Calculated properties

[DFT-r2SCAN] Ti4SiC2(130) surface in Cmcm, Si-terminated, with Ti beneath: surface energy = 1.96 J/m2
[DFT-r2SCAN] Ge(001) surface in P43212, Ge-terminated, with Ge beneath: surface energy = 1.13 J/m2; vs expt.: Ge (Fd-3m): surface energy = 1.06 J/m² ({111} implied)
[DFT-r2SCAN] Sr4RhTaO8 in Cmmm, (110) surface, ending in half a plane of Rh over Sr: surface energy = 1.35 J/m2
[DFT-r2SCAN] BaCu2Sb2 (barium copper antimonide) in I4/mmm, (101) face, Sb-terminated, with Cu, Ba and Sb beneath: surface energy = 0.64 J/m2
[DFT-r2SCAN] intermetallic Ru2MnAl(110) surface in Fm-3m, Ru2MnAl-terminated, with Ru2MnAl beneath: surface energy = 2.64 J/m2
[DFT-r2SCAN] Sc5As2Se(100) surface in Pnma, terminated by half a layer of Sc, with Se, 2 Sc, 2 As, Sc, Sc, Sc, Sc, 2 As, 2 Sc, Se, 2 Sc and Se beneath: surface energy = 1.18 J/m2
[DFT-r2SCAN] orthorhombic ZnSb(100) surface in Pbca, Sb-terminated, with Zn beneath: surface energy = 0.43 J/m2
[DFT-r2SCAN] SrPd2Si2 in I4/mmm, (001) surface, ending in half a plane of Sr over Si: surface energy = 1.14 J/m2